Simulation summary

[hybrid DFT (HSE06)] CrCo2Ni9 (P4/mmm): net moment = 1.20 μB/atom
[PBEsol+SOC] URh₂Si₂ (Fmmm): net moment = 0.00 μB/atom
[DFT (PBEsol)] Co₅PtCu (I4mm): net moment = 1.21 μB/atom
[SCAN] CoAgCuAl (Pmmm), on the lattice of PtAgCuAl: net moment = 0.45 μB/atom
[DFT (r2SCAN)] MnCo5Ga2 (I4/mmm): net moment = 1.29 μB/atom
[DFT (PBEsol)] Ag₂FeCuP₂O₈ (P4̄): net moment = 0.36 μB/atom
[DFT (r2SCAN)] Cr₃NiP₄ (P1̄) (remark: not the ground state): net moment = 0.47 μB/atom
[LDA (VWN)] UPdAs2 (P4/nmm): net moment = 0.00 μB/atom
[DFT (r2SCAN)] UCo5Si3 (P4/mmm) (remark: doubtful: it relaxed to a cell whose proportions differ from the given one's by over 8%): net moment = 0.45 μB/atom
[DFT (r2SCAN)] MnFe₃PdNi₅ (Pmm2) (remark: doubtful: it relaxed to a cell whose proportions differ from the given one's by over 8%): net moment = 1.69 μB/atom
[MS1] Cr₃Zn₃O₈ (R3̄m), spins parallel: net moment = 0.57 μB/atom
[DFT-LDA] Hf2CoMg (F-43m): net moment = 0.00 μB/atom